Calculated properties

formula & space group & case & method & remark & result \\
\hline
wurtzite ZnO & - & Pt interstitial (Pt$_{\mathrm{i}}$), in the lowest form on its migration path & r2SCAN & a rival form or path lies close; the supercell may bias an open shell's anisotropy; not checked against measurements & lowest principal value of the elastic dipole (positive if it expands the crystal) (charge +1, Fermi level at the valence band top) 17.5 eV; middle principal value of the elastic dipole (positive if it expands the crystal) (charge +1, Fermi level at the valence band top) 18.7 eV; highest principal value of the elastic dipole (positive if it expands the crystal) (charge +1, Fermi level at the valence band top) 26.1 eV \\
β-Si3N4 & P63/m & Hg on Si's site, charge 0, spin 1, about Cs symmetry & DD-PBE0 on HSE06 geometries & - & net spin on all the Hg atoms 0.12 electrons; net spin on all the N atoms 1.86 electrons; net spin on all the Si atoms 0.02 electrons \\
monoclinic ZrO2 & P21/c & Hf on Zr's site next to Si on Zr's site, charge -1, spin 1/2, about C1 symmetry, nucleus: Si with 3 O at 1.66 to 1.69 Å, part of the defect and with the most spin & PBEsol on HSE06 geometries & - & net spin on the atom (in its Voronoi cell) 0.563 electrons \\
the reaction SiH3CH3* → CH3* + SiH3* on Si-terminated tetragonal MoSi2(112) precovered with 8.1 Cl per nm² & - & 1.24 nm² cell & harmonic transition-state theory on r²SCAN+rVV10//rev-vdW-DF2 & the same calculation in rev-vdW-DF2 missed its lab check on clean surfaces' barriers; the surface itself rearranges; the layer has a lower arrangement that the search missed; the layer rearranges into a higher form than its reference, and a lower one may exist; may include a further rebuilding of the surface & log10 of the forward rate constant in s⁻¹ (200 °C) -17.1; log10 of the forward rate constant in s⁻¹ (300 °C) -12.2; log10 of the forward rate constant in s⁻¹ (400 °C) -8.8 \\
CH3 adsorbed on Si-terminated PtSi(011) (axes b < a < c) precovered with 4.4 PF3 per nm² & - & 1.58 nm² cell & rev-vdW-DF2 & this method missed its lab check on clean surfaces; the layer rearranges into a lower form than its reference; an adsorbed state may be short-lived; the search may have missed a lower arrangement of the layer & adsorption energy (negative if bound) -2.85 eV; change in adsorption energy from the clean surface (positive if weaker) 0.18 eV \\
monoclinic HfO$_2$ & - & C-La pair (C$_{\mathrm{O}}$–La$_{\mathrm{Hf}}$), on the O site with 4 Hf neighbours at a mean 2.20 Å, net spin 1 μB at charge 0 and 0 μB at charge -1 & r2SCAN & the host also self-traps holes; such energies were too low in their lab check & vertical emission energy if radiative (hole capture at charge -1) 1.42 eV; vertical photoionization energy (hole release from charge 0) 3.55 eV \\
additional Cl atom in a-W$_4$N & - & in one cell, at the most stable site, with nearby atoms W 2.38, W 2.38, W 2.55, W 2.57, N 2.64, N 2.68, N 2.69, N 2.70 Å away & r2SCAN & a learned potential made the glass & vibrational frequency of Cl in the fixed host (lowest of three modes) 261 cm⁻¹; vibrational frequency of Cl in the fixed host (middle of three modes) 327 cm⁻¹; vibrational frequency of Cl in the fixed host (highest of three modes) 352 cm⁻¹ \\
ZrSiO4 & I41/amd & W on Zr's site & HSE06 & spin-orbit coupling matters here, and is left out; less sure for a partly filled d or f shell; the carriers may be the host's own; a charge may not be stable; the host's gap may be too narrow & transition level above valence band (0/-1) 5.31 eV; transition level below conduction band (0/-1) 1.14 eV \\
amorphous InGaZnO4 of low density (5.53 g/cm³) & - & Zn atom (bonded to 4 O; 3.34 Å from the defect) at an O vacancy holding one H (charge -1; as H on metal; the missing O was bonded to 1 Ga and 2 Zn; nearest metals Zn at 1.2 Å, Zn at 1.8 Å, Ga at 1.9 Å, Zn at 3.3 Å and Ga at 3.8 Å) & r2SCAN & not checked against measurements; a learned potential made the glass; it may ionize in a larger cell; metals trap two of the electrons, and in HSE06 such forms are almost never as stable as charge +1; without the cell's charged background, about 0.2 eV higher per unit of positive charge; with the core hole its sign may differ & initial-state Zn 1s binding-energy shift (relative to its element's mean in the defect-free film) -0.19 eV; initial-state Zn 1s binding-energy shift (relative to the same atom without the defect) 0.21 eV \\
amorphous indium gallium zinc oxide with an atomic ratio of In:Ga:Zn = 3:2:1 & - & O atom (bonded to 2 In and 1 Ga; 3.01 Å from the defect) at an O vacancy (charge 0; the missing O was bonded to 3 In and 1 Ga; nearest metals Ga at 1.6 Å, In at 2.0 Å, In at 2.6 Å, In at 2.6 Å and In at 3.6 Å) & LAK on r²SCAN geometries & such values missed their lab check; a learned potential made the glass & quadrupole coupling C_Q of ¹⁷O 5.50 MHz \\
Si$_{0.5}$Ge$_{0.5}$(100) with OH bonded to each dimer's Si and H bonded to its Ge, alternating from side to side along the dimer row & - & band of the symmetric N-C stretch of CH3 bonded to N (3 modes per cell) at the reacting site after the step O-H* + Hf(NMe2)4 → O-Hf(NMe2)3* + HNMe2, 1.2 nm² cell & PBEsol & one random arrangement of the alloy; the product may have lower forms & harmonic wavenumber (intensity-weighted mean) 953 cm-1 \\
SiClF3 adsorbed on Co/Si-terminated CoSi2(110) & - & - & detailed balance with unit sticking on rev-vdW-DF2 & this method missed its lab check on binding energies & log10 of the desorption rate constant in s⁻¹ (200 °C) 13.1; log10 of the desorption rate constant in s⁻¹ (300 °C) 13.5; log10 of the desorption rate constant in s⁻¹ (400 °C) 13.7 \\
MoO$_2$Cl$_2$(ads) → MoOCl$_2$(ads) + O(ads) on Mo(321) at a Si precoverage of 5.4 nm⁻² & - & 1.11 nm² cell & harmonic transition-state theory on optB88-vdW//rev-vdW-DF2 & the same calculation in rev-vdW-DF2 missed its lab check on clean surfaces' barriers; may be too fast, as any rise to the separated fragments isn't counted & log10 of the reaction probability per collision from the gas (300 °C) 0.0 \\
wurtzite AlN & P6$_3$mc, no. 186 & B-Be pair (B$_{\mathrm{Al}}$–Be$_{\mathrm{Al}}$), charge -1, atom: N with 1 B at 1.62 Å, 2 Al at 1.91 Å and 1 Be at 1.98 Å, 1.6 Å from the defect & HSE06 ΔSCF on r²SCAN geometries & such values missed their lab check & core-level N 1s binding-energy shift (relative to the perfect crystal) -0.71 eV \\
interstitial Cl in amorphous In2O3 & - & - & HISS & a learned potential made the glass; not checked against measurements; a lower hop is often missed; one hop doesn't show how mobile it is & standard deviation over sites of the lowest single-hop barrier (charge -1, Cl moves to another place) 0.60 eV \\
bare bixbyite Y2O3(111) & - & reaction Y* + 3 HCl(g) + 2 PMe3(g) → Y vacancy holding 3 H + YCl3(PMe3)2(g) at a top Y atom (originally bonded to 5 O), 1.94 nm² cell & RPBE//r²SCAN+rVV10 & not checked against measurements & overall reaction energy per atom removed -2.47 eV \\